Formula  Symmetry  Case  Method  Remark  Result
outward migration of nitrogen at the Al/Ni-terminated (110) surface of NiAl  -  initial state: most stable site 2.15–4.3 Å deep, final state: most stable subsurface site down to 2.15 Å, moving atom: the most weakly adsorbed of 4 N per cell (5.7 nm⁻²), others remain adsorbed  r2SCAN+rVV10 on rescaled rev-vdW-DF2 geometries  not checked against measurements  overall energy barrier without zero-point correction 0.07 eV
monoclinic ordered Ga0.125Al0.875N  Cm  substitutional Ir on the Al site (IrAl), ordered compound, not a random alloy, Wyckoff site 4b, 4 × N at d_avg = 1.89 Å  r²SCAN  -  Q_Bader(Ir), q = +2 1.32 e; Q_Bader(Ir), q = +1 1.09 e; Q_Bader(Ir), q = 0 0.82 e; Q_Bader(Ir), q = -1 0.50 e; Q_Bader(Ir), q = -3 -0.49 e
hydrogen-passivated Si(100)-2×1 surface with one hydrogen atom on each dimer atom  -  etch step (*Si)2(*SiH)Si• + SF4(g) → (*Si)2(*SiH)SiF + SF3(g) (the dangling bond taking F from SF4), 1.18 nm² surface cell  r2SCAN+rVV10  not checked against measurements  E_ads = E(surface + reactant) − E(surface) − E(reactant) -0.64 eV; energy of reaction from infinitely separated reactants to surface-bound products prior to desorption -1.97 eV
rutile TiO2/ZrO2 (101) superlattice  -  unstressed stack of alternating 1- and 3-cation-plane slabs, Pc space group, ideal rutile coordinate system  DFT-LDA  not checked against measurements; undoped rutile TiO2 comes out much too soft  mean polar displacement Δ_Ti along a 0.129 Å; polar displacement parallel to b averaged over titanium sites 0.000 Å; avg. Ti polar shift ∥ c 0.065 Å
C  Fd-3m  Sn on C's site next to a vacancy of C, net spin 1 μB at charge +1 and 2 μB at charge 0  DD-r2SCAN  -  mass-weighted structural difference ΔQ = (Σ mi ΔR_i²)^½ between charge states +1 and 0 0.17 amu^½ Å; maximum atomic displacement between charge states +1 and 0 0.01 Å
O adatom on bare ZrN(100)  -  -  transition-state theory on RPBE with r2SCAN+rVV10's prefactor  the same calculation in r2SCAN+rVV10 missed its lab check on barriers; the program warned about an electronic state  hopping rate per path in the easiest direction at 25 °C 67000 s⁻¹; hopping rate per path in the easiest direction at 100 °C 2.3e+06 s⁻¹; hopping rate per path in the easiest direction at 250 °C 1.3e+08 s⁻¹; hopping rate per path in the easiest direction at 400 °C 1.2e+09 s⁻¹
O interstitial near the amorphous La2O3/amorphous SiO2 interface  -  depth 2.7 Å in a-La2O3 from interface 1, q = 0: 2 La and 1 O neighbours, q = -2: 3 La and 1 Si neighbours  HSE  one site in one model  net spin moment, q = 0 0.00 μ_B; distance from the O atom to its nearest bonded neighbour, O, charge state 0 1.464 Å; IAO-based partial atomic charge on O at total charge 0 -0.43 e
cubic CdS  F-43m  under uniaxial tension along [100], all other stress components relaxed  r²SCAN  -  deformation energy ΔE at 15% strain in tension 60.9 meV per atom; deformation energy ΔE at 17.5% strain in tension 85.6 meV per atom; deformation energy ΔE at 20% strain in tension 115.1 meV per atom; deformation energy ΔE at 22.5% strain in tension 149.6 meV per atom
amorphous 3:2:1 indium-gallium-zinc oxide  -  Ga atom (bonded to 5 O; 2.49 Å from the defect) at interstitial H (charge -1; as a hydroxyl; nearest metals Ga at 2.5 Å, In at 2.7 Å, In at 2.9 Å, In at 2.9 Å and In at 3.0 Å)  r²SCAN  not checked against measurements; a learned potential made the glass; it may ionize in a larger cell; metals trap two of the electrons, and in HSE06 such forms are almost never as stable as charge +1; includes a lasting rearrangement of the glass; without the cell's charged background, about 0.2 eV higher per unit of positive charge; with the core hole its sign may differ  Ga 1s XPS binding energy shift (initial-state approximation) referenced to the mean of all Ga sites in the defect-free film 0.08 eV; initial-state contribution to the Ga 1s binding energy shift, referenced to the same atom with no defect present 0.19 eV
wurtzite Al0.67Sc0.33N(0001) thin-film capacitor with its top and bottom Mo(110) electrodes shorted together  -  8 cation planes thick, ordered alloy with zigzag chains of the rarer cation, bcc Mo strained to fit the film, abrupt single-domain model, with 1/3 H added for each outermost cation at its top interface, polarized away from the top interface  LDA on r2SCAN+rVV10 geometries  not checked against measurements  shift in the top-electrode electron injection barrier, referenced to the stoichiometric interface 0.02 eV
CH2OH_ads → HCHO_ads + H_ads on aluminum-terminated Ni2Al3(10-11)  -  -  harmonic transition-state theory on r2SCAN+rVV10//rev-vdW-DF2  the same calculation in rev-vdW-DF2 missed its lab check on barriers  log10 kf(200 °C) in s⁻¹ 6.7; log10 kf(300 °C) in s⁻¹ 7.8; log10 kf(400 °C) in s⁻¹ 8.6; log10 kb (s⁻¹ per site, unit coverages) at 300 °C -0.2
gas-phase reaction Al(CH3CH(CH3)O)(CH3)2 + PH3 → Al(CH3)2(PH2) + CH3CH(CH3)OH  -  -  CCSD(T)//ωB97X-D3(BJ)  -  enthalpy of reaction at 298 K 98.0 kJ mol⁻¹
alpha-quartz O2Si  -  complex formed by substitutional N on the O site and the H interstitial (N_O–H_i), net spin moment: 1 μB for charge +1, 0 μB for charge 0  HISS  such values missed their lab check  E(q = +1, Req of q = 0) − E(q = +1, Req of q = +1) 1.43 eV; Huang–Rhys factor in charge state +1, starting from the geometry of charge state 0 26; effective harmonic phonon energy of the q = +1 potential energy curve in the +1/0 configuration coordinate diagram 47 meV; E(q = 0, Req of q = +1) − E(q = 0, Req of q = 0) 1.52 eV; Huang–Rhys factor in charge state 0, starting from the geometry of charge state +1 25; effective harmonic phonon energy of the q = 0 potential energy curve in the +1/0 configuration coordinate diagram 53 meV
cubic AsB  -  Fe interstitial (Fe_i), charge state +1, 3 unpaired electrons  HSE  its small supercell probably lowers the symmetry; rough, as its electronic state depends on the k-points  on-site spring constant k_min of iron in the most compliant direction 9.6 eV/Å²; Fe self-force constant in the principal direction of intermediate stiffness 9.8 eV/Å²; largest eigenvalue of the on-site force-constant matrix of Fe 16.1 eV/Å²
amorphous ternary oxide containing gallium and zinc in a mole ratio of 1 to 5  -  Zn atom (bonded to 4 O; 2.43 Å from the defect) at interstitial H (charge -1; as a hydroxyl; nearest metals Zn at 2.4 Å, Zn at 2.6 Å, Zn at 2.7 Å, Zn at 2.7 Å and Zn at 2.7 Å)  HSE06 on r2SCAN geometries  such values missed their lab check; a learned potential made the glass; metals trap two of the electrons, and in HSE06 such forms are almost never as stable as charge +1; includes a lasting rearrangement of the glass  ⁶⁷Zn C_Q -19.6 MHz
a single C adatom on monolayer 1T-PtSe2  -  -  r2SCAN+rVV10  not checked against measurements; one such structure, met by chance  ΔE_ads relative to the free atom, after incorporation into or rearrangement of the surface -4.412 eV